Calculated properties

## an N dangling bond (backed by two Si and one Ga) near the interface of Si3N4 on the polar faces of Al0.25Ga0.75N, 1.1 Å into the amorphous Si3N4 from interface 1, the metal face, (0001), of Al0.25Ga0.75N against Si3N4, total charge +1, reaction: N-H + H on an anion → bare N + H2
r²SCAN results
remark: one path at one site in one model; the H2 is bound to the site; not checked against measurements
energy of the initial state relative to the neutral dangling bond alone, H2 in the gas and a hole at the valence edge of Al0.25Ga0.75N: -2.81 eV